Computed values

MoCo6Al (P-6m2, no. 187), Co-site Ni (site 2 of 2), 1 in 18 by DFT-r2SCAN (remark: doubtful) → density of states within about 0.4 eV of the Fermi level 0.854 states/eV per atom, spin polarisation near the Fermi level -40.64 %, net spin moment of the cell 17.24 μB, largest spin moment on one atom 1.375 μB
ScMnNi4 (F-43m, no. 216), Ni-site Cu, 1 in 16 by DFT (LDA) → density of states within about 0.4 eV of the Fermi level 0.825 states/eV per atom, spin polarisation near the Fermi level -34.88 %, net spin moment of the cell 20.79 μB, largest spin moment on one atom 4.021 μB
Nb5Cu4Si4 (I4/m) by DFT-r2SCAN → density of states within about 0.4 eV of the Fermi level 0.313 states/eV per atom
Ti5Ga2C3 (R-3m, no. 166), neutral Ga on the C site (site 2 of 2), 40-atom cell by DFT-PBEsol → density of states within about 0.4 eV of the Fermi level 0.402 states/eV per atom
TiMoNi4Si9 (Cm), Cu substituting for Ni (site 4 of 4), 1 in 12 by DFT-HSE06 → density of states within about 0.4 eV of the Fermi level 0.304 states/eV per atom
Sc3GeN2 (P63/mmc, no. 194), N-site As, 1 in 12 by DFT-HSE06 → density of states within about 0.4 eV of the Fermi level 0.164 states/eV per atom
YFe6Ga6 (Immm, no. 71), neutral Fe on the Ga site (site 2 of 3), 26-atom cell by DFT-r2SCAN → density of states within about 0.4 eV of the Fermi level 0.533 states/eV per atom, spin polarisation near the Fermi level -13.29 %, net spin moment of the cell 29.18 μB, largest spin moment on one atom 3.118 μB
VWMo2Si8 (Cmm2, no. 35) by DFT (LDA) → density of states within about 0.4 eV of the Fermi level 0.269 states/eV per atom
Ti7PtC5 (R-3m, no. 166), middle pair by DFT-PBEsol → density of states within about 0.4 eV of the Fermi level 0.521 states/eV per atom, interaction energy of the pair (negative for attraction) -0.266 eV
Ca2Pt3Cu (R-3m, no. 166), Cu-site Li, 1 in 4 by HISS → density of states within about 0.4 eV of the Fermi level 0.368 states/eV per atom
La4As3Se (P2/c, no. 13), neutral Se monovacancy, 32-atom cell by HISS → density of states within about 0.4 eV of the Fermi level 0.279 states/eV per atom
Ag14GaSn (Amm2, no. 38) by SG4 → density of states within about 0.4 eV of the Fermi level 0.287 states/eV per atom
SrMgPdGe2 (I-4m2, no. 119), Pd-site Cd, 1 in 5 by DFT-r2SCAN → density of states within about 0.4 eV of the Fermi level 0.270 states/eV per atom
Pd13Al9 (P-3m1, no. 164), Pd-site Au (site 1 of 4), 1 in 26 by DFT-HSE06 → density of states within about 0.4 eV of the Fermi level 0.229 states/eV per atom
CuAl2-type FeGe2, Ge-site Bi, 1 in 16 by DFT (LDA) → density of states within about 0.4 eV of the Fermi level 0.646 states/eV per atom, spin polarisation near the Fermi level -25.48 %, net spin moment of the cell 9.927 μB, largest spin moment on one atom 1.337 μB
Sr3Pd3Ga2Sn (Amm2, no. 38) by DFT-HSE06 (remark: doubtful: the cells may differ in a second way, such as a distortion that only some of them made, so their differences needn't come from the stated change) → density of states within about 0.4 eV of the Fermi level 0.347 states/eV per atom, energy of mixing from SrPdGa and SrPdSn in the P-62m structure -4.373 meV/atom
Na2TcI6 (R-3, no. 148), I-site S, 1 in 24 by r2SCAN+rVV10 → density of states within about 0.4 eV of the Fermi level 0.706 states/eV per atom
TiNb2Si6 (C222), In substituting for Si (next to 4 Nb, 9 Si and 1 Ti), 1 in 24 by DFT-PBEsol → density of states within about 0.4 eV of the Fermi level 0.295 states/eV per atom
Ti2AlC MAX phase (P63/mmc), Cl substituting for C, 1 in 8 by DFT-r2SCAN → density of states within about 0.4 eV of the Fermi level 0.431 states/eV per atom
ZrRhP (Pnma, no. 62), Rh-site Fe, 1 in 8 by TM → density of states within about 0.4 eV of the Fermi level 0.376 states/eV per atom
Sc3Pt2Au (P4/mmm, no. 123), neutral Au on the Sc site (8-fold site), 24-atom cell by DFT-r2SCAN → density of states within about 0.4 eV of the Fermi level 0.521 states/eV per atom
211 MAX phase V2AlC, Al-site Mn, 1 in 8 by mBEEF → density of states within about 0.4 eV of the Fermi level 0.561 states/eV per atom, spin polarisation near the Fermi level -4.49 %, net spin moment of the cell 2.023 μB, largest spin moment on one atom 3.668 μB
Fe5Ga3 (Cmmm), Ru substituting for Fe (site 1 of 3), 10% Ru by DFT-r2SCAN → density of states within about 0.4 eV of the Fermi level 0.529 states/eV per atom, spin polarisation near the Fermi level -33.86 %, net spin moment of the cell 23.84 μB, largest spin moment on one atom 2.783 μB
BaCaMn2O5 (P4/mmm, no. 123) by DFT-PBEsol (remark: not the ground state) → density of states within about 0.4 eV of the Fermi level 0.283 states/eV per atom, spin polarisation near the Fermi level 20.20 %, largest spin moment on one atom 3.203 μB
BaLaCo2O5 (P4/mmm, no. 123) by DFT-PBEsol → density of states within about 0.4 eV of the Fermi level 0.764 states/eV per atom, spin polarisation near the Fermi level -52.21 %, largest spin moment on one atom 1.472 μB
ZrTi2N3 (P-3m1, no. 164), neutral Ti monovacancy (site 3 of 3), 48-atom cell by DFT-HSE06 → density of states within about 0.4 eV of the Fermi level 0.284 states/eV per atom
La3Pd4Zn4 (C2/m, no. 12), Zn-site Ge, 1 in 12 by DFT-HSE06 → density of states within about 0.4 eV of the Fermi level 0.444 states/eV per atom
Ag5In3 (Cmmm, no. 65), In-site Cd (next to 8 Ag and 4 In), 1 in 12 by DFT-r2SCAN → density of states within about 0.4 eV of the Fermi level 0.290 states/eV per atom
MnRuCoSi (F-43m, no. 216) by DFT-r2SCAN → density of states within about 0.4 eV of the Fermi level 0.548 states/eV per atom, spin polarisation near the Fermi level 73.66 %, largest spin moment on one atom 3.170 μB
VW4CN4 (P3m1, no. 156), N-site As (site 4 of 4), 1 in 16 by SOGGA → density of states within about 0.4 eV of the Fermi level 0.353 states/eV per atom
Rh4ZnGe2 (P4/mmm, no. 123), Zn-site In, 1 in 4 by WC → density of states within about 0.4 eV of the Fermi level 0.342 states/eV per atom
ordered FeGa0.25Al0.75 (Pmmm, no. 47), Fe-site Co (next to 8 Al), 1 in 16 by DFT-r2SCAN (remark: doubtful) → density of states within about 0.4 eV of the Fermi level 0.742 states/eV per atom, spin polarisation near the Fermi level -42.38 %, net spin moment of the cell 10.74 μB, largest spin moment on one atom 2.102 μB